Computed values

ordered In0.5Al0.5N in R-3m, rhombohedral by DFT-PBE (remark: doubtful: it includes the strain energy of another functional's geometry) → enthalpy of formation -0.30 eV/atom